compound	symmetry	system	theory	remark	surface formation energy [J m-2]
Fe2AuGaTe4(101)	I-42m, No. 121	-	r²SCAN+rVV10	may be polar	0.52
MoRu2	Cmcm	(310) surface	DFT-r2SCAN	-	2.67
Fe21Al2B6(100)	Fm-3m, No. 225	-	DFT-r2SCAN	-	2.55
CaCu6As4(105)	I4/mmm, No. 139	-	DFT-r2SCAN	-	0.46
Cd2Sn2As3P(30-1)	C2, No. 5	-	r²SCAN+rVV10	-	0.73
Zr5Pt3	P63/mcm	(11-22) surface	DFT-r2SCAN	-	1.74
KSnCl3	Pm-3m	(211) surface	r²SCAN+rVV10	perhaps lowered by a distortion	0.02
Pb4SeS3(12-38)	R-3m, No. 166	-	DFT-r2SCAN	-	0.27
Zn4MnSe5	Cm	(30-2) surface	DFT-r2SCAN	-	0.44
Th2Si3(015)	Imm2, No. 44	-	DFT-r2SCAN	-	1.08
SrAg9Al2	I41/amd	(301) surface	DFT-r2SCAN	-	0.98
Mn3FeAl4(110)	P4/mmm, No. 123	-	DFT-r2SCAN	-	1.74